First-principles data

* CeLi2Zn3 (P6/mmm): MACE-MPA-0 (machine-learned potential) G_VRH 28.22 GPa, Hill-averaged Young's modulus 71.63 GPa, C11 86.24 GPa, C12 29.54 GPa, C13 37.48 GPa, C33 84.19 GPa
* C2H7N3O2 (P-1), (010) plane strained biaxially by -1.2%: rVV10 me* 3.34 m₀